compound & space group & system & functional & remark & result & experimental value \\
\hline
GdHI & P-6m2 & face: (0 0 1) & a learned potential, on slabs that it relaxed and DFT didn't & - & average surface energy of the equilibrium crystal shape from slabs relaxed with a machine-learned potential rather than DFT 0.45 J/m2; Wulff area fraction of the main facet family from slabs relaxed with a machine-learning potential but not with DFT 36 %; Wulff shape flatness (MLIP-relaxed slabs, no DFT relaxation) 1.75; elongation of the Wulff construction from slabs optimized with a machine learning interatomic potential but not with DFT 1; equilibrium morphology sphericity (slabs optimised by ML potential, not by DFT) 0.92; area fraction of {001} facets in the Wulff shape (MLIP-relaxed slabs, no DFT relaxation) 27 % & - \\
Cd2ZnCl6 & P-31m & - & HSE06 hybrid DFT & - & computed VBM–CBM gap 3.6 eV & - \\
ScGa(PO4)2 & I-4m2 & - & r2SCAN meta-GGA & - & volume per atom 10 A^3/atom & - \\
Be2CuNi & Fm-3m & - & DFT (PBE) & - & E_f -0.3 eV/atom & - \\
F5TeTl & Pnma & - & r2SCAN meta-GGA & - & density ρ 5.77 g/cm³; energy above the lowest-energy combination of other phases -91 meV/atom; cohesive energy of the solid 3.47 eV/atom & - \\
CaCu3LaNi & Cm & - & r2SCAN meta-GGA & - & magnetic moment per atom 0.0 μ_B/atom & - \\
EuF4Mg & Cmc2_1 & - & r2SCAN meta-GGA & - & E_f -3.9 eV/atom & - \\
CaGeCl4 & C2/m & - & vdW-DF-cx & - & density ρ 2.61 g/cm³; energy above the lowest-energy combination of other phases 19 meV/atom & - \\
As2V(2 0 -1) surface & C2/m & - & PET-MAD & - & transition-state energy E_TS for dissociative adsorption of H2 (ML force field for both relaxation and energies) 0.42 eV; non-dissociative H2 adsorption energy for structures optimised and evaluated with a machine-learning interatomic potential -0.06 eV; H2 dissociation final-state energy E_FS (adjacent fragments, ML potential energies and geometries) 0.41 eV & - \\
Li2ZrF6 & P-31m & - & r2SCAN meta-GGA & - & computed minimum vertical gap between the valence and conduction bands 7.58 eV & - \\
Ce2BiN2 & I4/mmm & (101) surface & r2SCAN meta-GGA & - & surface energy σ 0.8 J/m2 & - \\
τ-B6Ni21Sn2 & - & - & r2SCAN meta-GGA & - & density ρ 8.84 g/cm³; energy above the lowest-energy combination of other phases -24 meV/atom; cohesive energy of the solid 5.14 eV/atom; density of states at the Fermi energy 0.55 per eV per atom & - \\
YRuAl & Cmcm & - & r2SCAN meta-GGA & - & volume per atom 18 A^3/atom & - \\
ThUPt3Au & P-4m2 & - & r2SCAN meta-GGA & - & magnetic moment per atom 0.0 μ_B/atom & - \\
H in Al containing 2500 ppm Sc at 150 °C & - & - & DFT (PBE) & - & diffusion barrier 0.152 eV; trap-site binding energy 0.223 eV & - \\
SbZr(0 4 1) surface & Cmcm & - & r2SCAN meta-GGA & - & surface energy σ 1.1 J/m2 & - \\
xenotime O4PY & I4_1/amd & - & r2SCAN meta-GGA & - & density ρ 4.25 g/cm³; energy above the lowest-energy combination of other phases -193 meV/atom; cohesive energy of the solid 6.45 eV/atom & density = 4.277 g/cm³ (xenotime, X-ray cell) \\
SnSe, doped with 10^20.3 cm⁻³ Na, grown at 700 °C with anion share 1 & - & - & HSE (33% exact exchange) & - & E_A − E_V 0.00300 eV & - \\
Cu2O2Pb(0 2 1) surface & C2/c & - & HSE06, with the vacuum from r2SCAN+rVV10 & - & HSE06 ionisation potential (IP) 4.88 eV; hybrid-functional (HSE06) electron affinity at the most stable facet 3.40 eV & - \\
BiLaZr & I4/mmm & - & DFT (PBEsol) & - & density ρ 8.60 g/cm³; density of states at the Fermi energy 1.09 per eV per atom & - \\
cubic perovskite CaH3K & - & - & r2SCAN meta-GGA & - & E_f -0.5 eV/atom & - \\
AlInO3 & Pnma & - & r2SCAN meta-GGA & - & E_f -2.5 eV/atom & - \\
AsNdPd & P6_3/mmc & - & r2SCAN meta-GGA & 4f moments left out & magnetic moment per atom 0.0 μ_B/atom & - \\
HfO2: polar orthorhombic HfO2 with 1 O, 1 Y and 2 H added, and 1 Hf removed, in charge state +1, structure 28480a & - & - & PBEsol & - & energy relative to the starting structure -0.54 eV & - \\